Calculated properties

We ran revPBE on T-lanthanum cuprate (space group I4/mmm) (+3.6% biaxial strain in the (110) plane) and found that its density of states within about 0.2 eV of the Fermi level is 0.134 states/eV per atom.

We ran PBE on ordered ScGaPSb<sub>0.5</sub>As<sub>0.5</sub> (space group Pmm2) and found that its density of states within about 0.2 eV of the Fermi level is 0.137 states/eV per atom.

We ran LAK on Ge<sub>3</sub>Sn<sub>2</sub>C<sub>3</sub> (space group P3m1) (+3.6% uniaxial strain along [0001]) and found that its density of states within about 0.2 eV of the Fermi level is 0.281 states/eV per atom.

Experimentally, Fe (Im-3m) has a shear modulus of 81 GPa (industrial pure iron), a Young's modulus of 210 GPa (99% Fe) and a C11 of 226 GPa (α, 298 K). We ran LDA on alpha-iron and found that its density of states within about 0.2 eV of the Fermi level is 0.992 states/eV per atom, its mean Fermi velocity is 4.255 10⁵ m/s, its spin polarisation near the Fermi level is 35.66 %, its shear modulus (Hill average) is 118.8 GPa, its Young's modulus (Hill average) is 307.7 GPa and its elastic constant C11 is 357.2 GPa.

When ordered Sn<sub>0.5</sub>Si<sub>1.5</sub>GeC (space group Pmm2) is calculated with SCAN, the density of states within about 0.2 eV of the Fermi level is 0.203 states/eV per atom.

When ordered Ta<sub>0.6</sub>Nb<sub>0.4</sub>C (space group C2/m) (+2% uniaxial strain along [010]) is calculated with r2SCAN, the density of states within about 0.2 eV of the Fermi level is 0.321 states/eV per atom, the energy relative to the unstrained cell is 6.970 meV/atom and the uniaxial stress, positive in tension is 9.799 GPa.

We ran revTPSS on HfZr<sub>2</sub>MoC<sub>2</sub>N<sub>2</sub> (space group Cm) (+2.25% biaxial strain in the (001) plane) and found that its density of states within about 0.2 eV of the Fermi level is 0.479 states/eV per atom.

We ran LAK on TiMoN (space group Imma) (+1% uniaxial strain along [010]) and found that its density of states within about 0.2 eV of the Fermi level is 0.555 states/eV per atom.

When InS (space group Fm-3m) is calculated with r2SCAN, the density of states within about 0.2 eV of the Fermi level is 0.469 states/eV per atom, the mean Fermi velocity is 7.960 10⁵ m/s and the energy relative to the Pnnm structure is 168.1 meV/atom.

We ran optB86b-vdW on Fe<sub>3</sub>Co<sub>2</sub>Pt (space group P-3m1) and found that its density of states within about 0.2 eV of the Fermi level is 1.079 states/eV per atom, its spin polarisation near the Fermi level is -74.26 % and its largest spin moment on one atom is 2.718 μB.

When Ag<sub>2</sub>PbTiO<sub>4</sub> (space group I-4m2) is calculated with PBE, the density of states within about 0.2 eV of the Fermi level is 0.242 states/eV per atom, the spin polarisation near the Fermi level is 62.55 % and the largest spin moment on one atom is 0.158 μB.

When NbCu (space group R-3m) is calculated with LDA, the density of states within about 0.2 eV of the Fermi level is 0.839 states/eV per atom and the mean Fermi velocity is 5.449 10⁵ m/s.

When diamond-cubic germanium (space group Fd-3m) is calculated with LDA, the density of states within about 0.2 eV of the Fermi level is 0.017 states/eV per atom.

We ran BLYP on Sr<sub>2</sub>CoMnO<sub>5</sub> (space group P4/mmm) (-1.2% uniaxial strain along [001]) and found that its density of states within about 0.2 eV of the Fermi level is 0.653 states/eV per atom, its spin polarisation near the Fermi level is -72.98 % and its largest spin moment on one atom is 2.887 μB.

When NiTeSe (space group P3m1) is calculated with PBE+D3(BJ), the density of states within about 0.2 eV of the Fermi level is 0.478 states/eV per atom and the mean Fermi velocity is 5.611 10⁵ m/s.

When Si2GeC (space group Cm) (at 4 GPa) is calculated with LAK, the density of states within about 0.2 eV of the Fermi level is 0.091 states/eV per atom.

When ordered TiS<sub>1.5</sub>Se<sub>0.5</sub> (space group P3m1) is calculated with LDA, the density of states within about 0.2 eV of the Fermi level is 0.261 states/eV per atom.

We ran r²SCAN+rVV10 on GaBNP (space group P3m1) (at 6 GPa) and found that its density of states within about 0.2 eV of the Fermi level is 0.140 states/eV per atom.

When Co<sub>3</sub>NiSi<sub>4</sub> (space group R3) (at 3 GPa) is calculated with PBE, the density of states within about 0.2 eV of the Fermi level is 0.386 states/eV per atom.

When YInN<sub>2</sub> (space group P4/mmm) (+2% uniaxial strain along [110]) is calculated with PBE (remark: doubtful), the density of states within about 0.2 eV of the Fermi level is 0.034 states/eV per atom.

We ran LDA on BiTe (bismuth monotelluride) (space group P6<sub>3</sub>/mmc) (started as wurtzite) (remark: doubtful) and found that its density of states within about 0.2 eV of the Fermi level is 0.822 states/eV per atom.

When V<sub>6</sub>PN<sub>2</sub> (space group P-31m) is calculated with revTPSS, the density of states within about 0.2 eV of the Fermi level is 0.680 states/eV per atom.

We ran PBE on AuCuSbBi (space group P3m1) and found that its density of states within about 0.2 eV of the Fermi level is 0.389 states/eV per atom.

We ran PBE on RuCoAl<sub>2</sub> (space group P4/mmm) and found that its density of states within about 0.2 eV of the Fermi level is 0.555 states/eV per atom and its mean Fermi velocity is 3.959 10⁵ m/s.